DFT results

## rhombohedral BaNi₄O₈ in R3̄m, Si_O (site 1 of 2), 1 of 16 replaced
DFT (r2SCAN) results
remark: doubtful: a label or description may not fit the structure that was computed
mean distance from the doped site to its 3 nearest neighbours: 1.630 Å

## BaB2VO6 in R-3, Si substituting for B, 1 in 8
DFT (r2SCAN) results
mean distance from the doped site to its 3 nearest neighbours: 1.663 Å
change in volume per atom: 3.527 %

## Zn2WO4 in C2/c, P substituting for O (3-fold site), 1 in 16
DFT (r2SCAN) results
mean distance from the doped site to its 3 nearest neighbours: 2.334 Å
change in volume per atom: 2.577 %